Calculated properties

Task: estimate the HSE06 result for the H interstitial at the interface of coherently strained Si0.75Ge0.25 on Si(001) (1.3 Å from interface 1 into the Si, q = +1: bonded to 2 Si, q = -1: bonded to 1 Si) (remark: one site in one model; a metastable level; this method missed its lab check).
Answer: ET,vert(0→+1) − EV(Si0.75Ge0.25) 0.62 eV, E_rel (q: 0 → +1, after the vertical transition) 0.05 eV and total mass-weighted displacement, +1/0 0.8 amu^½ Å